Simulation summary

Crystal; Space group; Case; Theory; Remark; Result; measured
Al2 Ni1 Ti1(112̄0) surface; P3m1; 5.6 Å thick film; HISS; -; density of states within about 0.2 eV of the Fermi energy 0.432 states/eV per atom; -
Cs2 Hg3 I8; P1; point defect Se(I) (site 4 of 5), site fraction 1/16; BLYP+D3; -; "cell spin magnetic moment 1 μ_B; largest on-site spin moment 0.509 μ_B"; -
S10 Sn4 Ti1; P3̄m1; point defect In(Sn) (site 2 of 2), site fraction 1/16; r²SCAN+D3(BJ); -; largest on-site spin moment 0.131 μ_B; -
Ru3Co3Ni2Al4; P2/m; (100) surface, 18.2 Å film; r²SCAN; -; magnetization M 0.40 μB per atom; -
La3Rh2; R-3; neutral La vacancy (14-fold site), 30-atom cell; DFT-LDA; -; density of states within about 0.4 eV of the Fermi energy 0.747 states/eV per atom; -
B1 Co6 Hf2; Fm3̄m; -; GGA-PBEsol; -; "single-crystal elastic constant C44 115.9 GPa; largest on-site spin moment 0.396 μ_B; Hill-averaged Poisson ratio 0.294; polycrystalline longitudinal elastic wave velocity vl 5.539 km/s; transverse elastic wave velocity in the polycrystal 2.994 km/s; Debye temperature from elastic constants 441.5 K"; -
Ba2 Cu1 Li1 P2(112̄0) surface; P6̄m2; 8.6 Å thick film; WC; -; valence band maximum below the vacuum level 2.46 eV; -
In1 Ir1 Rh1 Zn1; P4̄3m; -; HSE; -; formation energy from the elements -0.44 eV atom⁻¹; -
Ga1 La2 Pt1; P2₁/m; neutral point defect V(Ga), 32-atom cell, chemical potentials of the pure elements; SevenNet-l3i5 (machine-learned potential); -; ΔEf 1.07 eV; -
CsAcS2; R-3m; (11-20) surface, 4.4 Å film; HSEsol; doubtful: it includes the strain energy of another functional's geometry; surface energy per unit area 0.50 J m-2; -
Cu2 Ge1 Hg1 S1 Se3(010) surface; Cm; 16.1 Å thick film; r²SCAN; -; surface energy per unit area 0.47 J m-2; -
As1 B1 Nb2; P6₃/mmc; -; GGA-PBEsol; -; incompressibility 205 GPa; -
B1 Ca1 N1 Pd1(100) surface; P4/nmm; 16.8 Å thick film; PET-MAD-S 1.6 (machine-learned potential); -; surface energy per unit area 1.32 J m-2; -
Ca3Bi3As2PSe3; Cm; -; HSE; -; calculated VBM–CBM gap 1.43 eV; -
C2 Hf1 Si1; P4̄m2; point defect Ga(Si), site fraction 1/8; vdW-DF3-opt1; -; ΔE_sub 0.93 eV; -
Au2 Mg3 Pt1(101) surface; P4/mmm; 6.0 Å thick film; BEEF-vdW; -; WF 4.01 eV; -
As4 U3; I4̄3d; point defect Y(U), site fraction 1/12; r²SCAN; -; ΔE_sub -1.04 eV; -
Rh2PdCu9; P4/mmm; Ni substituting for Cu (site 3 of 4), 1 in 36; GGA-PBEsol; -; density of states within about 0.4 eV of the Fermi energy 0.787 states/eV per atom; -
Bi1 Se4 Tl5(110) surface; C2/m; 8.3 Å thick film; DFT-LDA; -; CBM depth below vacuum 3.45 eV; -
Al6 As1 P1 Sb4; P1; neutral point defect Sb(As), 48-atom cell, chemical potentials of the pure elements; DFT-LDA; doubtful: it includes the strain energy of another functional's geometry; ΔEf 0.54 eV; -
Ca1 Cu4 Mg2; -; film, in (100) orientation,, thickness: approx. 13 Å, indexing: ordered cell, substitution: Li for outermost Cu; GGA-PBEsol; -; density of states within about 0.2 eV of the Fermi energy 0.467 states/eV per atom; -
Mo5 Sn1; Cmmm; -; MACE-MPA-0 (machine-learned potential); -; formation energy from the elements 0.16 eV atom⁻¹; -
Co1 Mo1 Nb2(110) surface; Fm3̄m; 4.4 Å thick film; HISS; doubtful: it includes the strain energy of another functional's geometry; surface energy per unit area 2.81 J m-2; -
FeSi2; Cmce; Tl substituting for Si (site 1 of 2), 1 in 16; r²SCAN+rVV10; -; "calculated largest Eg near the Fermi energy 0.534 eV; calculated energy gap between occupied and unoccupied states 0.000 eV"; undoped FeSi2 (β, orthorhombic, Cmce): band gap = 0.87 eV (298 K, direct)